First-principles data

| Crystal | Symmetry | Case | Theory | γ_surf [J/m^2] |
|---|---|---|---|---|
| IrRhZnGe | F-43m | (110) surface, 8.6 Å film | PET-OMat-S (machine-learned potential) | 1.03 |